First-principles data

- CaSnN2O8 [C2/m, No. 12]: WC calculated VBM–CBM gap 2.66 eV
- Ag2ZnGeSe2S2 [C2, No. 5]: DFT (PBEsol) max. Γ phonon freq. (computed cell) 351.9 cm-1, excess enthalpy over a mechanical mixture of I-42m Ag2ZnGeS4 and I-42m Ag2ZnGeSe4 0.843 meV atom⁻¹
- Sr2SiS4 [P2_1/m, No. 11]: HSE06 hybrid DFT volume 24.7 Å3/atom
- Mg4ZnS3Se2 [R3m, No. 160]: r2SCAN+SOC volume 23.4 Å3/atom
- Ga5Al2As4Sb3 [R3m, No. 160], -0.5% (10-10) biaxial strain: HSE06 hybrid DFT calculated VBM–CBM gap 0.29 eV
- hexagonal InGaO3, -2.25% [11-20] uniaxial strain: HSE06 hybrid DFT calculated minimum direct band gap 3.576 eV [experiment: unstrained InGaO3 (β-Ga2O3 type, C2/m): band gap 3.3 eV (approximate)]
- Ge2LaNbO6 [R3]: r2SCAN+rVV10 (remark: doubtful) harmonic average of the effective mass of holes over crystal directions 2.066 mₑ
- CaZn2SiGe [Cmcm, No. 63]: DFT-LDA E_f -0.33 eV per atom
- ordered NiAl1.5In0.5 [Pn-3m, No. 224]: MS2 (remark: doubtful: it includes the strain energy of another functional's geometry) E_f -0.29 eV per atom
- VNi2Zn intermetallic [P4/mmm, No. 123]: HSE06 hybrid DFT volume 11.6 Å3/atom
- RuAl2 intermetallic [I4/mmm, No. 139], -2.25% [110] uniaxial strain: GAM strain energy per atom 8.300 meV atom⁻¹, longitudinal stress in uniaxial tension (+) or compression (−) -8.138 GPa
- SbTeCl [P6_3mc, No. 186]: DFT-LDA E_f -0.54 eV per atom